At the PBEsol level, Al5S8 in F-43m shows a DOS within ~0.4 eV of E_F of 0.402 states/eV per atom. According to rVV10, tetragonal CoFe4IrSi2 in P-4m2, No. 115 has a DOS within ~0.4 eV of E_F of 0.621 states/eV per atom, an electron spin polarization in an energy window around E_F of -14.03 % and a largest atomic spin magnetic moment of 2.659 μB. At the PBEsol level, a neutral Mo-site vacancy (VMo) (site 2 of 2) in tetragonal Ir5MgMo4 in P4/mmm, No. 123 (calculated in a cell of 40 atoms) shows a DOS within ~0.4 eV of E_F of 0.720 states/eV per atom. At the r²SCAN+D3(BJ) level, a neutral Hf-on-V antisite in Hf2VS4Se2 in P-3m1 (36-atom cell) shows a DOS within ~0.4 eV of E_F of 0.171 states/eV per atom, an electron spin polarization in an energy window around E_F of 69.94 %, a total spin moment per cell of 3.362 μB and a largest atomic spin magnetic moment of 1.411 μB. At the HSE06 level, tetragonal GeNb2Ni2Si in P4mm, No. 99 shows a DOS within ~0.4 eV of E_F of 0.551 states/eV per atom. At the HSE06 level, a neutral Al vacancy (next to 8 Rh) in Rh3CuAl4 in Pmmm (32-atom cell) shows a DOS within ~0.4 eV of E_F of 0.301 states/eV per atom. According to WC, Sr2Cu3Ga4Ge in P-4m2 has a DOS within ~0.4 eV of E_F of 0.406 states/eV per atom. According to HSE12, a neutral C-site vacancy (VC) (next to 6 Nb) in trigonal Al2C2CrNb3 in P3m1, No. 156 (calculated in a cell of 32 atoms) has a DOS within ~0.4 eV of E_F of 0.277 states/eV per atom. At the PBEsol level, a neutral Ta vacancy (6-fold site) in Ba2Ta5O9 in P4/mmm (32-atom cell) shows a DOS within ~0.4 eV of E_F of 0.149 states/eV per atom. At the PBEsol level, a neutral Fe antisite on the Si site (FeSi) in trigonal FeSi2Zr6 in P31m, No. 157 (calculated in a cell of 27 atoms) shows a DOS within ~0.4 eV of E_F of 1.048 states/eV per atom. At the r²SCAN level, a neutral Ga antisite on the Mn site (GaMn) in tetragonal Ga2MnTa in P4/mmm, No. 123 (calculated in a cell of 32 atoms) shows a DOS within ~0.4 eV of E_F of 0.395 states/eV per atom, an electron spin polarization in an energy window around E_F of -20.17 %, a total spin moment per cell of 22.86 μB and a largest atomic spin magnetic moment of 3.606 μB. At the rev-vdW-DF2 level, Fe replacing Ni (FeNi) in cubic Nb3Ni in Pm-3n, No. 223 (1 in every 8 substituted) shows a DOS within ~0.4 eV of E_F of 1.111 states/eV per atom. According to BEEF-vdW, tetragonal AlCrFe2 in P4/mmm, No. 123 has a DOS within ~0.4 eV of E_F of 1.146 states/eV per atom, an electron spin polarization in an energy window around E_F of 38.57 % and a largest atomic spin magnetic moment of 0.862 μB. According to HSEsol, monoclinic NiSb4SnTi10 in C2, No. 5 has a DOS within ~0.4 eV of E_F of 0.602 states/eV per atom. According to SOGGA, a neutral Co-on-Ti antisite (11-fold site) in Ti6CoS2 in P31m (27-atom cell) has a DOS within ~0.4 eV of E_F of 0.836 states/eV per atom. At the r²SCAN level, a neutral Fe antisite on the La site (FeLa) in orthorhombic FeLaO3 in Imma, No. 74 (calculated in a cell of 40 atoms) shows a DOS within ~0.4 eV of E_F of 0.215 states/eV per atom, an electron spin polarization in an energy window around E_F of -41.53 %, a total spin moment per cell of 44.6 μB and a largest atomic spin magnetic moment of 4.045 μB. According to r²SCAN+SOC, Mg substituting for Sc in LaScP in I4/mmm (1 in 10) has a DOS within ~0.4 eV of E_F of 1.027 states/eV per atom. According to PBEsol, tetragonal AgLa5Mg4 in P4/mmm, No. 123 has a DOS within ~0.4 eV of E_F of 1.016 states/eV per atom. At the MS-PBEl level, orthorhombic Ir2V3 in Fmmm, No. 69 shows a DOS within ~0.4 eV of E_F of 0.880 states/eV per atom. At the PBEsol level, In replacing Sn (InSn) (next to 3 Au and 3 Cu) in hexagonal AuCu2Sn3 in P6_3/mmc, No. 194 (1 in every 18 substituted) shows a DOS within ~0.4 eV of E_F of 0.327 states/eV per atom. At the PBEsol level, Se substituting for P in Y2Rh5P2 in P4/mmm (1 in 8) shows a DOS within ~0.4 eV of E_F of 0.465 states/eV per atom. At the PBEsol level, a neutral Nb vacancy in ScNbB3 in Cmcm (50-atom cell) shows a DOS within ~0.4 eV of E_F of 0.313 states/eV per atom. At the SCAN+rVV10 level, a neutral Cu antisite on the Ga site (CuGa) in monoclinic Ca3Cu7Ga2 in C2/m, No. 12 (calculated in a cell of 36 atoms) shows a DOS within ~0.4 eV of E_F of 0.446 states/eV per atom. At the PBEsol level, a neutral W antisite on the Nb site (WNb) (next to 8 Nb) in orthorhombic Nb5W in Cmmm, No. 65 (calculated in a cell of 24 atoms) shows a DOS within ~0.4 eV of E_F of 1.135 states/eV per atom. At the PBEsol level, a neutral C vacancy in HfZrCS in R3m (28-atom cell) shows a DOS within ~0.4 eV of E_F of 0.335 states/eV per atom. According to v2-sregTM, Au replacing Ge (AuGe) in cubic Fe13Ge3 in Pm-3m, No. 221 (1 in every 6 substituted) has a DOS within ~0.4 eV of E_F of 0.810 states/eV per atom, an electron spin polarization in an energy window around E_F of -36.51 %, a total spin moment per cell of 62.07 μB and a largest atomic spin magnetic moment of 2.614 μB. At the r²SCAN level, monoclinic Ag4Al3GaTe8 in Cm, No. 8 shows a DOS within ~0.4 eV of E_F of 0.066 states/eV per atom and a mixing energy relative to AgAlTe2 and AgGaTe2 in the Pmn21 structure of 0.044 meV/atom. According to r²SCAN+rVV10+SOC, tetragonal AlBaSi2Zn in I-4m2, No. 119 has a DOS within ~0.4 eV of E_F of 0.347 states/eV per atom. At the HSE06 level, tetragonal AlGa4Ir in I4/mcm, No. 140 shows a DOS within ~0.4 eV of E_F of 0.276 states/eV per atom, a G_H of 41.82 GPa, a Young's modulus (Voigt–Reuss–Hill average) of 111.3 GPa, an elastic stiffness constant C11 of 173.3 GPa, an elastic stiffness constant C12 of 51.49 GPa and an elastic stiffness constant C13 of 75.63 GPa. According to rMS-RPBEl, Sr2Zn6Sn3 in P31m has a DOS within ~0.4 eV of E_F of 0.239 states/eV per atom. At the PBEsol level, P replacing As (PAs) in tetragonal As2GaNi7 in I4/mmm, No. 139 (1 in every 10 substituted) shows a DOS within ~0.4 eV of E_F of 0.572 states/eV per atom. According to r²SCAN, H replacing O (HO) in tetragonal La3O2Sn in I4/mmm, No. 139 (1 in every 10 substituted) has a DOS within ~0.4 eV of E_F of 0.459 states/eV per atom.